DFT results

We ran r²SCAN+rVV10 on thortveitite-type Mg2As2O7 and found that its ΔEf is -2.10 eV/atom.

We ran r²SCAN on Ta3Os2 (space group I4/mmm) and found that its ΔEf is -0.31 eV/atom.